bare TiN(100) surface, reaction [CH3O]* + Mo(CO)6 → [CH3O]Mo(CO)5* + CO at a full inhibitor layer of trimethoxy(propyl)silane (bound by Si(nPr)(OMe)3 → SiC5H13O2* + CH3O*; 1.7 per nm²), 1.78 nm² of surface per supercell
functional: r²SCAN+rVV10
remark: not checked against measurements; an unconfirmed saddle
transition-state energy (relative to the separated reactants): 0.39 eV
activation barrier (from the adsorbed state): 1.03 eV

non-crystalline HfO₂ with 6.7 surface OH groups per square nanometer, HfCl4 adsorbed on a full inhibitor layer of pivalic acid (bound by tBuCOOH + OH* → C5H9O2* + H2O; 3.3 per nm²), less one molecule per cell,, surface cell area 1.19 nm², p = 10 Pa
functional: transition-state theory on r²SCAN+rVV10
remark: not checked against measurements; one patch of a glass that a learned potential made; with estimated vibrations
log10 of the equilibrium fractional coverage by the intact molecule, ignoring reactions (250 °C): 0.0